Ti₃Zr₃C₂N₄ (Cm, no. 8), uniaxial strain ε = +3% along [010] by r²SCAN => V/N 11.3 Å³/atom